Computed values

Calculations on TaWSe2Te2 (P3m1, no. 156) with LDA yield an electronic density of states near the Fermi level (within about 0.2 eV) of 0.538 states/eV per atom.
With HSE06@PBE, we obtain for NaGe2N3 (Cmc21) (-1.5% uniaxial strain along [010]) a calculated VBM–CBM gap of 3.68 eV.
With rev-vdW-DF2, we obtain for PbBr2 (Cmce) (remark: doubtful: a label or description may not fit the structure that was computed) a cell length a of 4.462 Å, a length of lattice vector b of 7.544 Å, a length of lattice vector c of 12.98 Å, a ρ of 5.577 g cm⁻³, an average distance from each atom to its closest neighbor of 3.051 Å and a shortest bond length from Pb to its first coordination sphere of 3.051 Å. Experiment gives PbBr2 (Pnma) a density of 6.66 g/cm³.
With LDA, we obtain for CuBa2HgO4 (P4/mmm, no. 123) (under biaxial strain of +3% in the (001) plane) (remark: doubtful) a largest O–ligand distance in the first coordination shell of 1.958 Å.
With GGA-PBE, we obtain for TiTaSi2 (Pmmm, no. 47) a ρ of 7.745 g cm⁻³, an average distance from each atom to its closest neighbor of 2.600 Å, a cell length a of 3.584 Å, a length of lattice vector b of 3.768 Å, a length of lattice vector c of 4.524 Å and a ⟨d⟩ from the Ta site to its 12 NNs of 2.810 Å.
Calculations on ordered CdSe0.8Te0.2 (I-4m2, no. 119) with PET-OMat-S+D3(BJ) (machine-learned potential) yield an elastic modulus C44 of 19.63 GPa, a polycrystalline Poisson's ratio ν (Hill average) of 0.369, a longitudinal wave velocity of the polycrystalline aggregate of 3.435 km/s, an isotropic aggregate VS of 1.567 km/s and a Debye temperature from elastic constants of 169.5 K.
With GGA-PBE, we obtain for Ir3Te5Se (Cm, no. 8) (+1.6% biaxial strain parallel to (010), zero out-of-plane strain) an average distance from each atom to its closest neighbor of 2.642 Å, a shortest bond length from Ir to its first coordination sphere of 2.578 Å and a largest Ir–ligand distance in the first coordination shell of 2.775 Å.
With MACE-MPA-0 (machine-learned potential), we obtain for RhFe3 (R-3m, no. 166) a bulk modulus K of 193 GPa.